{"compound": "TaNi2Si2", "space_group": "I4/mmm", "method": "HSE06 hybrid DFT", "lowest ω_opt(Γ) (< 0 if imaginary) [cm^-1]": 135.6}
{"compound": "Be2Zn4S2Te3Se", "space_group": "C2", "method": "r²SCAN+D3(BJ)", "remark": "doubtful: it includes the strain energy of another functional's geometry", "formation energy per atom [eV/atom]": -0.68}
{"compound": "CoNiAgIr", "space_group": "Pmm2", "system": "in the unit cell of CoNiAgCu", "method": "MS-B86bl", "total magnetic moment per atom [μB per atom]": 0.75}
{"compound": "V6MoRh", "space_group": "Cmmm", "method": "HISS", "computed bandgap energy [eV]": 0.00}
{"compound": "NaTlS", "space_group": "P3m1", "method": "HSE06 hybrid DFT", "computed bandgap energy [eV]": 2.19}
{"compound": "Ag3TeO4F", "space_group": "P-43m", "method": "optPBE-vdW", "density of electronic states g(E) within roughly 0.2 eV on either side of the Fermi level [states/eV per atom]": 0.348}
{"compound": "PdPbF6", "space_group": "R-3", "method": "r2SCAN meta-GGA", "lowest ω_opt(Γ) (< 0 if imaginary) [cm^-1]": 86.95, "ε∞ (isotropic average)": 3.507, "polarization-averaged long-wavelength refractive index": 1.873}
{"compound": "Na2BeGeSe3S", "space_group": "P1", "method": "DD-RSH-CAM", "computed bandgap energy [eV]": 3.82}
{"compound": "CdPtF6", "space_group": "R-3", "method": "DFT (PBEsol)", "lowest ω_opt(Γ) (< 0 if imaginary) [cm^-1]": 110.5}
{"compound": "L-Mg2NF", "system": "P = 20 GPa", "method": "r2SCAN meta-GGA", "(V − V0)/V0 [%]": -13.49}
{"compound": "B2CSe", "space_group": "I-42d", "method": "evGW0@r²SCAN", "computed minimum vertical band gap [eV]": 1.667}
{"compound": "Ti2Ru3PtAl2", "space_group": "P4/mmm", "method": "DFT-LDA", "density of electronic states g(E) within roughly 0.2 eV on either side of the Fermi level [states/eV per atom]": 0.274}
{"compound": "KHClI", "space_group": "Pm", "method": "r2SCAN meta-GGA", "computed bandgap energy [eV]": 4.55}
{"compound": "NaGeO6I", "space_group": "P312", "system": "(0001)-plane biaxial strain: -1%", "method": "HSE06 hybrid DFT", "computed minimum vertical band gap [eV]": 5.114, "ΔE vs. the undeformed cell [meV per atom]": 2.757, "average in-plane stress (tensile positive) [GPa]": -3.531}
{"compound": "Li3NbO4", "space_group": "I4/mmm", "method": "HISS+SOC", "computed minimum vertical band gap [eV]": 3.454}
{"compound": "YInSe3", "space_group": "R3m", "method": "rev-vdW-DF2", "directionally averaged hole effective mass (harmonic mean) [m_0]": 0.487, "shear modulus (VRH average) [GPa]": 17.58, "polycrystalline Young's modulus (Hill) [GPa]": 45.08, "elastic constant C11 [GPa]": 74.38, "elastic constant C12 [GPa]": 26.09}
{"compound": "NbCo4Al", "space_group": "F-43m", "system": "ε_[001] = +1.5%, uniaxial", "method": "HSE06 hybrid DFT", "remark": "without LO-TO splitting", "highest phonon wavenumber at q = 0 (without LO–TO splitting) [cm^-1]": 397}
{"compound": "Ta3TiC2", "space_group": "Pm", "method": "PBEsol+DMFT", "computed bandgap energy [eV]": 0.00}
{"compound": "MoCoNi2Al2", "space_group": "I4/mmm", "method": "DFT (PBEsol)", "ΔE_mix vs. P4/mmm MoNi3Al2 and P4/mmm MoCo3Al2 [meV per atom]": 9.754, "Hill-averaged Poisson ratio": 0.317, "vL (polycrystal) [km/s]": 6.436, "aggregate shear-wave velocity VS [km/s]": 3.332, "Debye temperature (elastic) [K]": 485.8}
{"compound": "Sc2AsPSe8", "space_group": "C2", "method": "HSE06+D3(BJ)", "formation energy per atom [eV/atom]": -0.73}
{"compound": "Mg2PbGeN4", "space_group": "Pmn2_1", "method": "r2SCAN meta-GGA", "average volume per atom [Å³ per atom]": 13.3}
{"compound": "PtSeTe", "space_group": "P-3m1", "method": "rVV10", "average volume per atom [Å³ per atom]": 24.0}
{"compound": "V2RhC", "space_group": "R-3m", "method": "DFT-LDA", "average volume per atom [Å³ per atom]": 11.0}
{"compound": "Mg4RhNi", "space_group": "P4/mmm", "method": "r²SCAN+SOC", "remark": "doubtful", "density of electronic states g(E) within roughly 0.2 eV on either side of the Fermi level [states/eV per atom]": 0.376}